DFT results

Ga2PAs (space group Pmn21), (100) surface, 5.9 Å film
functional: r²SCAN
electron affinity: 4.9 eV

H2NiO2 (space group P-3m1), neutral O vacancy, 45-atom cell
functional: rev-vdW-DF2
net spin moment of the cell: 18 μB
largest spin moment on one atom: 1.596 μB

Ge₅Si (space group P6₃mc), neutral Ge vacancy defect (Vac_Ge) (site 2 of 5), supercell of 36 atoms
functional: r²SCAN
remark: doubtful: the moment doesn't fit the electron count, so bands are partly filled on this k-mesh
computed gap between filled and empty levels: 0.000 eV

NiPdMn₂ (space group P4/mmm), (110) slab, d_slab = 8.1 Å
functional: vdW-DF-C09
computed band gap: 0.0 eV